Calculated properties

rev-vdW-DF2 run on dissociation step *CCC(CH2)CO → *CH2CCC + *CO on the (10-15) facet of Ru finished: length of the breaking C-C bond at the TS = 1.72 angstrom, magnitude of the TS imaginary frequency with the slab atoms held fixed = 329 cm^-1, q_ads(TS), net Bader charge = -1.14 e, zero-point energy correction to the forward activation energy = -0.06 eV
rev-vdW-DF2 run on dissociation step *CH2C(O)O → *CH2 + *CO2 on the (111) facet of Mo finished: length of the breaking C-C bond at the TS = 2.54 angstrom, magnitude of the TS imaginary frequency with the slab atoms held fixed = 97 cm^-1, q_ads(TS), net Bader charge = -1.75 e, zero-point energy correction to the forward activation energy = -0.12 eV
rev-vdW-DF2 run on CCC(a) → C2(a) + C(a) on the iridium (211) surface (remark: the barrier may be too low, as DFT didn't follow the whole path) finished: length of the breaking C-C bond at the TS = 1.96 angstrom, magnitude of the TS imaginary frequency with the slab atoms held fixed = 43 cm^-1, q_ads(TS), net Bader charge = -0.99 e, zero-point energy correction to the forward activation energy = -0.05 eV